Simulation summary

| crystal | symmetry | system | theory | remark | result | experiment |
|---|---|---|---|---|---|---|
| MoWTi2Si4 | No. 25 | (001) in-plane biaxial strain of -3% | PBE | - | DOS within ~0.2 eV of E_F 0.477 states/eV per atom | - |
| Au6BSi2 | No. 189 | - | r2SCAN | - | DOS within ~0.2 eV of E_F 0.268 states/eV per atom | - |
| Sn2CGe | No. 25 | - | WC | doubtful | DOS within ~0.2 eV of E_F 0.317 states/eV per atom; average v_F 7.148 10⁵ m/s | - |
| NiFeB2 | No. 119 | (001) in-plane biaxial strain of -1.2% | PBE | - | DOS within ~0.2 eV of E_F 0.589 states/eV per atom; DOS spin polarization near E_F -28.81 %; maximum spin magnetic moment on a single atom 1.133 Bohr magnetons; energy relative to the unstrained structure 3.300 meV per atom; average in-plane stress (tensile positive) -5.631 GPa | - |
| L12 Ni3Fe | Pm-3m | - | r2SCAN | - | DOS within ~0.2 eV of E_F 0.562 states/eV per atom; average v_F 4.109 10⁵ m/s; DOS spin polarization near E_F -56.67 %; maximum spin magnetic moment on a single atom 3.124 Bohr magnetons | ordered moment = 3 μB (for Fe, ordered alloy, approximate value, neutron scattering) |
| ZnLiB2 | No. 187 | - | WC | - | DOS within ~0.2 eV of E_F 0.158 states/eV per atom; average v_F 10.27 10⁵ m/s | - |
| GaInNAs | No. 160 | +3% [0001]/[1-100] shear strain | LAK | doubtful: the k-mesh, or the interpolation on it, may be too coarse | DOS within ~0.2 eV of E_F 0.069 states/eV per atom | - |
| Pt3Pd5 | Cmm2 | +2% biaxial strain in the (001) plane | PBEsol | - | DOS within ~0.2 eV of E_F 1.983 states/eV per atom; energy relative to the unstrained structure 11.63 meV per atom; average in-plane stress (tensile positive) 6.457 GPa | - |
| RuRhAgAl | F-43m | - | PBE | - | DOS within ~0.2 eV of E_F 1.221 states/eV per atom; average v_F 2.823 10⁵ m/s; VRH shear modulus G 58.85 GPa; E_VRH 159.3 GPa; c11 217.6 GPa; c12 162.5 GPa | - |
| InAgBr4 | No. 156 | - | LDA | - | DOS within ~0.2 eV of E_F 0.733 states/eV per atom | - |
| PtNi3 | Pmmm | - | LDA | - | DOS within ~0.2 eV of E_F 1.680 states/eV per atom; average v_F 2.185 10⁵ m/s; DOS spin polarization near E_F -72.14 %; maximum spin magnetic moment on a single atom 0.725 Bohr magnetons | - |
| PtNiSi2 | Pmc21 | +3.6% uniaxial strain along [010], other dimensions held | SCAN | - | DOS within ~0.2 eV of E_F 0.281 states/eV per atom | - |
| CoNiSi | P3m1 | on the lattice of PtNiSi | revTPSS | - | DOS within ~0.2 eV of E_F 0.706 states/eV per atom; DOS spin polarization near E_F -35.68 %; maximum spin magnetic moment on a single atom 1.254 Bohr magnetons | - |
| CrTi2Hf2C5 | No. 166 | (0001) in-plane biaxial strain of -1% | PBEsol | - | DOS within ~0.2 eV of E_F 0.248 states/eV per atom; energy relative to the unstrained structure 3.879 meV per atom; average in-plane stress (tensile positive) -5.798 GPa | - |
| ReVS3Te | No. 156 | lattice parameters set to MoReS3Te values | PBE+D3(BJ) | - | DOS within ~0.2 eV of E_F 0.701 states/eV per atom; DOS spin polarization near E_F -27.81 %; maximum spin magnetic moment on a single atom 0.619 Bohr magnetons | - |
| stannite SnMnCu2S4 | - | +1.5% biaxial strain in (100), no Poisson relaxation | PBE | doubtful | DOS within ~0.2 eV of E_F 0.109 states/eV per atom; DOS spin polarization near E_F 18.97 % | - |